Pm-3m SrZrO3(110) on F-43m GaAs(110) was studied in r2SCAN+rVV10 with HSE06 band edges, where its Ev(SrZrO₃) - Ev(GaAs) equals -3.16 eV and its Ec(SrZrO₃) - Ec(GaAs) equals 0.38 eV.